Q: What does SevenNet-l3i5 (machine-learned potential) give for ScSb3S6 (space group R-3)?
A: The elastic constant C44 is 15.24 GPa, the highest zone-centre vibration of the computed cell is 343.5 cm⁻¹, the Poisson's ratio (Hill average) is 0.298, the longitudinal speed of sound in a polycrystal is 3.340 km/s, the transverse speed of sound in a polycrystal is 1.792 km/s and the elastic Debye temperature is 199.2 K.

Task: estimate the SevenNet-l3i5 (machine-learned potential) result for GaGeIO$_{6}$ (space group P312) (remark: without LO-TO splitting).
Answer: highest zone-center phonon frequency 616 cm-1

Task: estimate the MACE-MPA-0 (machine-learned potential) result for TaAu2Ga (space group Cmmm).
Answer: highest zone-centre vibration of the computed cell 129.7 cm⁻¹

Q: What does DFT (PBEsol) give for Mo$_{2}$PtTi (space group P4$_{2}$/mmc)?
A: The volume is 15.3 Å³/atom.